Computed values

Formula  Symmetry  Functional  Mean atomic volume [Å^3/atom]
ordered CGe0.5Si0.5  C2/m  GFN1-xTB (tight binding)  11.7
PbGe  F-43m  GGA-PBE  33.2